First-principles data

Crystal, Space group, Theory, Remark, Result
HfZrSnSe₆, P3m1, SevenNet-0 (machine-learned potential), -, V/N 24.9 Å³ per atom
GeTi2SnO6, Fm-3m, PBEsol, -, theoretical direct band gap 1.339 eV
Au₄OS, P-43m, PBE+U, -, V/N 21.7 Å³ per atom
Sn₃Si₃C₄Ge₂, P3m1, r2SCAN, doubtful: it includes the strain energy of another functional's geometry, formation energy from the elements 0.45 eV per atom